DFT results

According to PBEsol on r²SCAN+rVV10 geometries, an unsupported (001) nanosheet comprising 6 cationic layers of orthorhombic Pca21-ZrO2 (polar c axis, 1×2 cell, 2 OH⁻ on the P+ face and 2 H⁺ on the P− face, 1 Ba_Zr + 1 V_O per 53 Å² cell, Ba in the outermost cation layer of the P+ face) (remark: the same calculation in r2SCAN+rVV10 missed its lab check; includes a lasting rearrangement of the host) has a segregation energy from the film's middle (negative if favorable) of -1.961 eV per Ba. According to r²SCAN on r²SCAN+rVV10 geometries, a free-standing (001) slab of monoclinic (P21/c) Hf0.5Zr0.5O2 with 6 cation layers (Hf/Zr planar ordering, 2×1 surface supercell, bare, 1 Ba_Hf and 1 V_O per 53 Å² cell, dopants in the second cation layer at the face that was at the lower vacuum level before doping) (remark: the same calculation in r2SCAN+rVV10 missed its lab check) has a segregation energy from the film's middle (negative if favorable) of -1.037 eV per Ba.